DFT results

## hexagonal rhodium monoboride, ion: H, by: interstitial, directions: 1
r2SCAN (on a learned potential's structures, which DFT didn't relax again where its forces were small, with any size correction from that potential's own relaxations) results
diffusion barrier for interstitial H: 0.27 eV